Simulation summary

| formula | system | functional | remark | result |
|---|---|---|---|---|
| gas-phase dissociative ionization e⁻ + InMe3(py) → InMe3 + pyridine⁺ + 2 e⁻ | py: pyridine | r2SCAN-D4//ωB97X-D3(BJ) | not checked against measurements | thermochemical threshold energy at 0 K 9.57 eV |
| Mo(C6H6)* dissociation into Mo* and C6H6* on O-precovered Mo(110) (10.7 O/nm²) | 1.12 nm² of surface per periodic cell | r2SCAN+rVV10//rev-vdW-DF2 | the same calculation in rev-vdW-DF2 missed its lab check on clean surfaces' barriers; the layer rearranges into a higher form than its reference, and a lower one may exist; the layer has a lower arrangement that the search missed; only an estimate, as no saddle converged | reverse activation barrier from the separately adsorbed products 1.46 eV |
| solid Ru(C9H15O2)3 (C9H15O2 has SMILES CCCCC(C(C)=O)=C(C)[O-]) | molecular solid, space group: P-1, formula units per primitive cell: 2, packing: hypothetical, from the Co analog | PBE0-D4//rev-vdW-DF2 | the same calculation in rev-vdW-DF2 missed its lab check on differences between like compounds | static sublimation energy (no vibrations) 172.8 kJ/mol; sublimation enthalpy at 298 K (estimated as the static energy minus 2RT) 167.9 kJ/mol; D4 dispersion part of the static sublimation energy 184.9 kJ/mol |
| amorphous SiO2 with 4.1 OH per 100 Å² of surface | reaction O-H* + MoOCl4 → O-MoOCl3* + HCl at a full inhibitor layer of ethanol (bound by EtOH + OH* → C2H5O* + H2O; 3.4 per nm²), less one molecule per cell,, cell footprint 1.45 nm² | optB88-vdW//r2SCAN+rVV10 | not checked against measurements; one patch of a glass that a learned potential made; the slab has a lower form | reaction energy (from the separated reactants to the adsorbed products) -0.48 eV |